compound & symmetry & case & functional & remark & result \\
\hline
CoNiSi$_{2}$ & - & (010) thin film, thickness ≈ 12 Å, indices referred to the ordered cell, Ru substituted for the outermost Co & PW91 & - & vacuum work function 3.99 eV \\
Hf2ZrTiN4 & Cmmm & O substituting for N (next to 4 Hf, 1 Ti and 1 Zr), 12.5% O & PBEsol & - & electronic density of states near the Fermi level (within about 0.4 eV) 0.368 states/eV per atom \\
Pb$_{6}$SSe$_{2}$Te$_{3}$ (010) & C2/m & film thickness 19.9 Å & PBE & - & conduction band minimum below the vacuum level 4.17 eV \\
Fe$_{3}$NiO$_{4}$ & Pm$\bar{3}$m & - & revTPSS & doubtful: it includes the strain energy of another functional's geometry & formation energy referenced to the Fm$\bar{3}$m phases of FeO and NiO 9.527 meV/atom \\
Cu$_{5}$Ni$_{2}$ (100) & C2/m & film thickness 12.3 Å & PBE & - & vacuum work function 4.37 eV \\
Al$_{4}$Ti (001) & Immm & film thickness 21.1 Å & PBE & - & electronic density of states near the Fermi level (within about 0.2 eV) 0.779 states/eV per atom \\
BaO$_{6}$Ta$_{2}$ (100) & Pbam & film thickness 6.1 Å & PBE & - & surface energy per unit area 0.84 J/m² \\
BaFe$_{2}$HfSi$_{2}$ & P4mm & $\mathrm{V_{Hf}}^{0}$, 24-site supercell & PBE & - & electronic density of states near the Fermi level (within about 0.4 eV) 0.882 states/eV per atom; net spin magnetisation per cell 0.018 Bohr magnetons; maximum atom-resolved spin moment 0.005 Bohr magnetons; spin polarization near the Fermi level -1.58 % \\
NbTi (100) & Cmmm & film thickness 9.7 Å & LDA & - & electronic density of states near the Fermi level (within about 0.2 eV) 1.410 states/eV per atom \\
Ge$_{6}$PbSi$_{4}$Sn (010) & Cm & film thickness 12.2 Å & PBE & - & vacuum work function 4.45 eV \\
CGeSi (11$\bar{2}$0) & P3m1 & film thickness 8.3 Å & PBE & - & electronic density of states near the Fermi level (within about 0.2 eV) 0.261 states/eV per atom \\
GaInSe$_{2}$ & P3m1 & 2D slab, 2 layers thick & PBE0@PBE & doubtful & conduction band minimum below the vacuum level 3.81 eV \\
Cl$_{8}$Nb$_{3}$ & P$\bar{3}$m1 & $\mathrm{Cu_{i}}^{0}$, 44-atom supercell, Cl-rich conditions & PBE+D3(BJ) & - & E$_{form}$ 1.53 eV \\
BGa$_{2}$InP$_{4}$ & P3m1 & - & PBE & - & lattice constant a 3.789 Å; unit-cell edge length c 12.74 Å \\
AlB2-type B$_{2}$Ta & - & $\mathrm{Nb_{Ta}}$, 12.5% Nb-doped & r²SCAN & - & lattice constant a 3.091 Å; unit-cell edge length c 3.318 Å; average of the 12 shortest interatomic distances from the doping site 2.440 Å; change in cell volume per atom 0.117 % \\
CdHgSSe & P3m1 & (11-20) surface, 8.4 Å film & HSE06 & - & computed smallest valence-to-conduction band gap at the same k-point 2.176 eV \\